Simulation summary

Within DFT (r2SCAN), CsRbPdSe2 (C2/m, monoclinic) (remark: doubtful) is found to have a hole conductivity effective mass (directional harmonic mean) of 1.357 m₀.
Within DFT (r2SCAN), BaAl2S4 (P4/nbm, tetragonal) (remark: doubtful) is found to have a hole conductivity effective mass (directional harmonic mean) of 0.911 m₀.
Within AM05, La2Si2O7 (P43212) (remark: doubtful) is found to have a hole conductivity effective mass (directional harmonic mean) of 2.299 m₀.
Within mBEEF, RbKScSbTe4 (P2/m, monoclinic) (remark: doubtful) is found to have a hole conductivity effective mass (directional harmonic mean) of 0.346 m₀.
Within vdW-DF3-opt1, Zr2I2BrCl (P1) is found to have a hole conductivity effective mass (directional harmonic mean) of 0.965 m₀.
Within rev-vdW-DF2, NbVO5 (P21/m) (remark: doubtful) is found to have a hole conductivity effective mass (directional harmonic mean) of 2.238 m₀.
Within DFT-PBEsol, In5AlAs4P2 (P1) is found to have a hole conductivity effective mass (directional harmonic mean) of 0.090 m₀ and a ΔE_mix vs. R3 In5AlAs6 and R3 In5AlP6 of 3.699 meV atom⁻¹.
Within DFT (r2SCAN), W3SeO12 (C2, monoclinic) (remark: doubtful) is found to have a hole conductivity effective mass (directional harmonic mean) of 3.886 m₀.
Within GLLB-SC, WMoS2Te2 (Pm, monoclinic) is found to have a hole conductivity effective mass (directional harmonic mean) of 1.250 m₀.
Cs2K3NaI6 (Cm, monoclinic) was studied in SOGGA, where its hole conductivity effective mass (directional harmonic mean) equals 1.247 m₀.
FeSeS (P21/c) was studied in r²SCAN+rVV10, where its hole conductivity effective mass (directional harmonic mean) equals 0.813 m₀.
Within DFT-PBEsol, CsCdTlCl6 (P312, trigonal) (remark: doubtful) is found to have a hole conductivity effective mass (directional harmonic mean) of 7.315 m₀.
Within DFT (r2SCAN), Mg2CdHgSe4 (Cm) is found to have a hole conductivity effective mass (directional harmonic mean) of 0.391 m₀, a G_Hill of 16.04 GPa, a Young's modulus (Voigt–Reuss–Hill average) of 43.50 GPa, a ΔE_mix vs. Cm MgCdSe2 and Cm MgHgSe2 of 0.569 meV atom⁻¹, a Poisson's ratio (Hill) of 0.356 and an aggregate compressional wave velocity VP of 3.756 km/s.
Hf3ZrSe8 (R-3m, rhombohedral) was studied in HSE06+D3(BJ), where its hole conductivity effective mass (directional harmonic mean) equals 0.255 m₀, its maximum zone-centre vibrational frequency of the computational cell equals 247.0 cm⁻¹ and its ΔE_mix vs. R-3m ZrSe2 and R-3m HfSe2 equals 0.476 meV atom⁻¹.
Within hybrid DFT (HSE06), a two-dimensional crystal of CrSeI (P21/m, monoclinic) (2L) is found to have a hole conductivity effective mass (directional harmonic mean) of 0.746 m₀ and a largest atomic spin magnetic moment of 3.197 μ_B.
LaYMo2N6 (Pm, monoclinic) was studied in DFT-PBEsol (remark: doubtful), where its hole conductivity effective mass (directional harmonic mean) equals 1.359 m₀.
At2BrCl5 (Cm, monoclinic) was studied in SCAN+rVV10, where its hole conductivity effective mass (directional harmonic mean) equals 1.143 m₀ and its ΔE_mix vs. Cmc21 AtCl3 and Cmc21 AtBr3 equals 5.442 meV atom⁻¹.
Within rev-vdW-DF2, Mo5S7SeTe2 (Cm, monoclinic) is found to have a hole conductivity effective mass (directional harmonic mean) of 0.956 m₀.
Cs4Cl3Br (I4/mmm) was studied in PBEsol+D3 (remark: doubtful), where its hole conductivity effective mass (directional harmonic mean) equals 1.577 m₀.
Within DFT-PBEsol, Zn3S2Te (Imm2, orthorhombic) is found to have a hole conductivity effective mass (directional harmonic mean) of 0.484 m₀, a G_Hill of 30.44 GPa, a Young's modulus (Voigt–Reuss–Hill average) of 79.28 GPa, a Poisson's ratio (Hill) of 0.302 and an aggregate compressional wave velocity VP of 4.672 km/s.
Within HSEsol, CuBi3O6 (P2/m, monoclinic) (remark: doubtful) is found to have a hole conductivity effective mass (directional harmonic mean) of 1.760 m₀.
Mg2Sn3O8 (C2/m, monoclinic) was studied in DFT (r2SCAN) (remark: doubtful), where its hole conductivity effective mass (directional harmonic mean) equals 2.154 m₀.
Cd4HgS4Te (Cm, monoclinic) was studied in DFT (r2SCAN) (remark: doubtful), where its hole conductivity effective mass (directional harmonic mean) equals 0.514 m₀.
Within vdW-DF2, Na3LiAu4Br8 (R-3m) (remark: doubtful) is found to have a hole conductivity effective mass (directional harmonic mean) of 1.598 m₀.